Computed values

The reaction O-H* + (O)2SiCl2* → (O)3SiCl* + HCl (later ligand exchange; following O-H* + SiCl4 → O-SiCl3* + HCl and then O-H* + O-SiCl3* → (O)2SiCl2* + HCl; the grafted Si is bonded to two O of the surface) on amorphous SiO2 with 4.1 OH per nm² (1.45 nm² cell) was studied in transition-state theory on r2SCAN+rVV10 (remark: this method missed its lab check on barriers; a higher saddle may lie on the way; may be largely strain; one patch of a glass that a learned potential made), where its log k (base 10, s⁻¹), 100 °C equals -13.1, its log k (base 10, s⁻¹), 200 °C equals -7.8, its log k (base 10, s⁻¹), 300 °C equals -4.3 and its log k (base 10, s⁻¹), 400 °C equals -1.9.

The etch step (*Si)GeCl3 + HCl(g) → *SiH + GeCl4(g) (HCl breaking the last Ge-Si back bond; once the site has reacted with 2 Cl2; Ge in place of the reacting Si atom) on Si(100)-(2×1) passivated with one Cl per dimer atom (two per dimer) (surface unit cell of 1.18 nm²) was studied in transition-state theory on RPBE//r2SCAN+rVV10 (remark: r2SCAN+rVV10 missed its lab check on barriers; includes the strain of a crowded layer), where its log10 of the first-order rate constant in s⁻¹ for barrier crossing from an intermediate at 25 °C equals -6.1, its log10 of the first-order rate constant in s⁻¹ for barrier crossing from an intermediate at 250 °C equals 1.1 and its log10 of the first-order rate constant in s⁻¹ for barrier crossing from an intermediate at 600 °C equals 5.0.

Within transition-state theory on r2SCAN+rVV10, the reaction PH2* → PH* + H* (decomposition of an adsorbed fragment; the group's H moves to a surface Ge atom that is three or more bonds from its site, and its P atom bonds to a surface Sn atom that is bonded to its site) at the two atoms of one dimer (Ge-PH2 and Sn-H) on Ge(001)-(2×1) with no spectator adsorbates around the reaction site (surface cell area 2.56 nm²) (remark: this method missed its lab check on barriers) is found to have a log k (base 10, s⁻¹), 300 °C of -7.3, a log k (base 10, s⁻¹), 400 °C of -4.4 and a log k (base 10, s⁻¹), 500 °C of -2.1.

The reaction SiH2Cl2(g) → SiHCl2* + H* (dissociative adsorption; SiHCl2 goes to the P atom and H to the Si atom) at the two atoms of one dimer (bare Si and bare P) on 2×1-reconstructed clean Si(001) (surface cell area 2.36 nm²) was studied in transition-state theory on r2SCAN+rVV10 (remark: this method missed its lab check on barriers; a lower path may exist), where its log10 k_ads→TS (k in s⁻¹) at 800 °C equals 8.9 and its log10 k_ads→TS (k in s⁻¹) at 1000 °C equals 9.3.

Within transition-state theory on RPBE//r2SCAN+rVV10, the etch step *RuF4 + *F → RuF5(g) (the Ru is an adatom, and takes F from the terrace) on Ru(0001) bearing 4.0 terrace F per nm² (surface unit cell of 1.01 nm²) (remark: not checked against measurements; its electronic state is in doubt; the products lie above the transition state) is found to have a log10 of the rate constant for crossing the barrier from the initial state, in s⁻¹, at 25 °C of 4.2, a log10 of the rate constant for crossing the barrier from the initial state, in s⁻¹, at 250 °C of 7.8 and a log10 of the rate constant for crossing the barrier from the initial state, in s⁻¹, at 600 °C of 9.7.

Within transition-state theory on RPBE//r2SCAN+rVV10, the reaction CH3* + H* → CH4(g) (recombinative desorption) at the two atoms of one dimer (Si-CH3 and Ge-H) on otherwise passivated Si(001)-(2×1):Cl surface (2.36 nm² surface cell) (remark: r2SCAN+rVV10 missed its lab check on barriers; a higher saddle may lie on the way; other bonds change too; the surface rearranged as it relaxed) is found to have a log10 of the first-order rate constant for barrier crossing in 1/s at 400 °C of -3.0, a log10 of the first-order rate constant for barrier crossing in 1/s at 600 °C of 0.8, a log10 of the first-order rate constant for barrier crossing in 1/s at 800 °C of 3.2 and a log10 of the first-order rate constant for barrier crossing in 1/s at 1000 °C of 4.8.

The reaction PH3(g) → PH2* + H* (dissociative adsorption; PH2 goes to the Si atom and H to the Ge atom) at the two atoms of one dimer (bare Si and bare Ge) on clean Si₀.₇₅Ge₀.₂₅(001)-(2×1) at the in-plane lattice constant of Si (−1.0% strain) (surface cell area 2.36 nm²) was studied in transition-state theory on HSE06-D3(BJ)//r2SCAN+rVV10 (remark: r2SCAN+rVV10 missed its lab check on barriers; one random arrangement of the alloy), where its log10 k_ads→TS (k in s⁻¹) at 1000 °C equals 8.9.

The ligand transfer F* + Hacac → acac* + HF, which hands acac to a top Zr atom (originally bonded to 6 F) on ZrF₄(1̄11) in the β phase (surface unit cell of 1.80 nm²) was studied in transition-state theory on HSE06-D3(BJ)//r2SCAN+rVV10 (remark: r2SCAN+rVV10 missed its lab check on barriers; a higher saddle may lie on the way; the barrier may be largely the molecule's release from another site; the products lie above the transition state), where its log10 k_ads→TS (s⁻¹) at 150 °C, adsorbed state as reactant equals 0.8, its log10 k_ads→TS (s⁻¹) at 250 °C, adsorbed state as reactant equals 2.9 and its log10 k_ads→TS (s⁻¹) at 350 °C, adsorbed state as reactant equals 4.4.

The etch step *CoCl + *Cl → CoCl2(g) (the Co is an adatom, and takes Cl from the terrace) on Co(0001) bearing 7.1 terrace Cl per nm² (surface unit cell of 0.84 nm²) was studied in transition-state theory on RPBE//r2SCAN+rVV10 (remark: not checked against measurements; the products lie above the transition state), where its base-10 logarithm of the rate constant over the barrier, in s⁻¹, at 25 °C equals 10.7, its base-10 logarithm of the rate constant over the barrier, in s⁻¹, at 250 °C equals 11.4 and its base-10 logarithm of the rate constant over the barrier, in s⁻¹, at 600 °C equals 11.8.

The reaction H* + H* → H2(g) (recombinative desorption) at the two atoms of one dimer (Si-H and Sn-H) on Si(001)-2x1:H (surface cell area 2.36 nm²) was studied in transition-state theory on rev-vdW-DF2//r2SCAN+rVV10 (remark: r2SCAN+rVV10 missed its lab check on barriers; a higher saddle may lie on the way; the surface rearranged as it relaxed), where its log k (base 10, s⁻¹), 400 °C equals 1.4, its log k (base 10, s⁻¹), 600 °C equals 4.2, its log k (base 10, s⁻¹), 800 °C equals 5.9 and its log k (base 10, s⁻¹), 1000 °C equals 7.1.

The reaction Si (adatom) + In (top layer) → Si (top layer) + In (adatom) (an adatom's exchange into the top layer) on InP(110) clean surface (surface cell area 1.47 nm²) was studied in transition-state theory on rev-vdW-DF2//r2SCAN+rVV10 (remark: not checked against measurements), where its log k (base 10, s⁻¹), 400 °C equals 10.9, its log k (base 10, s⁻¹), 550 °C equals 11.2 and its log k (base 10, s⁻¹), 700 °C equals 11.4.

Within transition-state theory on ωB97M-V//r2SCAN+rVV10 with a CCSD(T) cluster correction, the reaction H* + H* → H2(g) (recombinative desorption; both atoms leave one Ge atom) with both atoms from the first of two neighbouring top atoms that aren't dimerised (GeH-H and GeH-H) on H-covered Ge(001)-2×1 (2.56 nm² cell) (remark: r2SCAN+rVV10 missed its lab check on barriers) is found to have a log k (base 10, s⁻¹), 300 °C of -1.8, a log k (base 10, s⁻¹), 400 °C of 0.5 and a log k (base 10, s⁻¹), 500 °C of 2.2.